At the r²SCANh level, KBi(IO3)3(OH) (space group #2) shows a calculated smallest direct gap of 4.44 eV, a bandgap calculated with spin–orbit coupling (SOC) of 4.05 eV, a ρ_calc of 5.30 g/cc and an E_hull (compound itself excluded from the hull) of 10 meV per atom.
At the DFT (r2SCAN) level, a (110) slab of manganese iron arsenide Mn4FeAs4 (space group #87) shows an E_surf of 0.5 J/m².